First-principles data

We ran r2SCAN+rVV10 on ordered TlIn0.5Ga0.5Te2 in I-42m, tetragonal and found that its distance to the next valence band is 0.50 eV.
We ran r²SCAN on Ra2CeO4 in Pbam, orthorhombic and found that its distance to the next valence band is 0.00 eV.
When Al2Te4O11 in P21/c, monoclinic is calculated with r²SCAN, the distance to the next valence band is 0.00 eV.
We ran r2SCAN+rVV10 on SiTeI in C2/m, monoclinic and found that its distance to the next valence band is 0.39 eV.
When Tl2TiCl6 in Fm-3m, cubic is calculated with r2SCAN+rVV10, the distance to the next valence band is 0.06 eV.
When Ca5Al2Sb6 in Pbam, orthorhombic is calculated with r2SCAN+rVV10, the distance to the next valence band is 0.00 eV.
When KAgBr6 in P-1 is calculated with r2SCAN+rVV10, the distance to the next valence band is 0.43 eV.
We ran r²SCAN on MgGaRhO4 in P4122 and found that its distance to the next valence band is 0.03 eV.
When KAsS3 in P21, monoclinic is calculated with r2SCAN+rVV10, the distance to the next valence band is 0.28 eV.
We ran r2SCAN+rVV10 on C16H22N2O4S in P1, triclinic and found that its distance to the next valence band is 0.95 eV.
When CsLiSiAs2 in Cmme is calculated with r2SCAN+rVV10, the distance to the next valence band is 0.43 eV.
When Cs3RhH6 in Fm-3m, cubic is calculated with r²SCAN, the distance to the next valence band is 0.00 eV.
We ran r2SCAN+rVV10 on ordered Cs0.5Rb1.5Te in P-4m2, tetragonal and found that its distance to the next valence band is 0.00 eV.
We ran r²SCAN on ordered Rb3.5Na0.5ZnO3 in P-1, triclinic and found that its distance to the next valence band is 0.00 eV.
When Rb6Br5F in C2/m, monoclinic is calculated with r2SCAN+rVV10, the distance to the next valence band is 0.00 eV.
When NaSb(PO4)2 in C2/m, monoclinic is calculated with r²SCAN, the distance to the next valence band is 0.46 eV.
When Si in Cm, monoclinic is calculated with r²SCAN, the distance to the next valence band is 0.22 eV.
We ran r²SCAN on AgPdO2 in C2/m, monoclinic and found that its distance to the next valence band is 0.42 eV.
When YCuO3 in Pnma, orthorhombic is calculated with r²SCAN, the distance to the next valence band is 0.00 eV.
We ran r²SCAN on KAg2Hg2F7 in Imm2, orthorhombic and found that its distance to the next valence band is 0.00 eV.
When Rb2NaDyCl6 in Fm-3m, cubic is calculated with r2SCAN+rVV10, the distance to the next valence band is 0.00 eV.
We ran r2SCAN+rVV10 on Ba2CaO2I2 in I4/mmm, tetragonal and found that its distance to the next valence band is 0.00 eV.
When CaMg5S6 in C2/m, monoclinic is calculated with r²SCAN, the distance to the next valence band is 0.00 eV.
We ran r2SCAN+rVV10 on BaSe3 in Cmcm, orthorhombic and found that its distance to the next valence band is 1.06 eV.